1,3-dimethylimidazol-2-ylidene adsorbed on 4H-SiC(0001), with one OH on each top Si atom, coverage 1.02 per nm², reacted: C5H9N2 (with H from the surface, unbound) by ωB97M-V//r2SCAN+rVV10 (remark: not checked against measurements; an idealized termination; other products may be lower) -> adsorption energy of the reacted state relative to the gas-phase molecule (negative if exothermic) -0.89 eV
PCl3 on Si(100)(2×1) with a single OH and a single H on each dimer, the OH groups aligned on one side of the row, coverage 0.85 per nm², reacted: split into PCl2 (on Si) and Cl (on Si), 1 P-Cl bond opened by ωB97M-V//r2SCAN+rVV10 (remark: not checked against measurements; other products may be lower) -> adsorption energy of the reacted state relative to the gas-phase molecule (negative if exothermic) -1.31 eV
AlEt3 adsorbed on amorphous SiO2 with 4.1 OH per nm², coverage 0.69 per nm², reacted: split into AlC4H10 (on O) and C2H5 (on Si), 1 Al-C bond opened by ωB97M-V//r2SCAN+rVV10 (remark: the same calculation in r2SCAN+rVV10 missed its lab check; one small patch, and a learned potential made the glass; counts from the monomer, though the vapour can be largely dimers; the surface is metastable, as it has a lower form; other products may be lower) -> adsorption energy of the reacted state relative to the gas-phase molecule (negative if exothermic) -1.92 eV
SiMe3(NMe2) adsorbed on bare β-Si3N4(0001), coverage 0.67 per nm², reacted: split into SiC4H11N (on N and Si), H (on N) and CH3 (on Si), 1 Si-C and 1 C-H bonds opened by ωB97M-V//r2SCAN+rVV10 (remark: not checked against measurements; the surface is metastable, as it has a lower form; other products may be lower) -> adsorption energy of the reacted state relative to the gas-phase molecule (negative if exothermic) -5.75 eV
acetic acid adsorbed on hydroxylated monoclinic HfO2(-111), with 2.3 terminal OH and 2.3 bridging OH per nm², coverage 0.76 per nm², reacted: split into C2H3O2 (on Hf) and H (on O), 1 O-H bond opened by RPBE-D3//r2SCAN+rVV10 (remark: not checked against measurements; other products may be lower) -> adsorption energy of the reacted state relative to the gas-phase molecule (negative if exothermic) -1.94 eV
SiF4 adsorbate on the clean (110) surface of molybdenum, coverage 0.89 per nm², reacted: split into SiF3 (on Mo) and F (on Mo), 1 Si-F bond opened by vdW-DF2 (remark: the same calculation in r2SCAN+rVV10 missed its lab check; other products may be lower) -> adsorption energy of the reacted state relative to the gas-phase molecule (negative if exothermic) -0.91 eV
ZnEt2 adsorbed on bare TiN(111), ending in Ti, coverage 0.68 per nm², reacted: split into ZnC2H5 (on Ti), C2H2 (on Ti) and 3 × H (on Ti), 1 Zn-C and 3 C-H bonds opened by r2SCAN+rVV10 (remark: this method missed its lab check; the slab's magnetism is unchecked; the slab's magnetism is probably much exaggerated; other products may be lower) -> adsorption energy of the reacted state relative to the gas-phase molecule (negative if exothermic) -6.47 eV
SF6 on p(2×2)-O/Ru(0001), 0.25 ML O in hcp hollows, coverage 0.99 per nm², reacted: split into SF3 (unbound) and 3 × F (on Ru), 3 S-F bonds opened by r2SCAN+rVV10 (remark: not checked against measurements; other products may be lower) -> adsorption energy of the reacted state relative to the gas-phase molecule (negative if exothermic) -2.05 eV
Hf(NMe2)4 adsorbed on Si0.5Ge0.5(100)-(2×1), with one Cl on each dimer atom, coverage 0.82 per nm², reacted: HfC8H24N4Cl (with Cl from the surface, on Si) by rev-vdW-DF2//r2SCAN+rVV10 (remark: not checked against measurements; one random arrangement of the alloy; other products may be lower) -> adsorption energy of the reacted state relative to the gas-phase molecule (negative if exothermic) -0.91 eV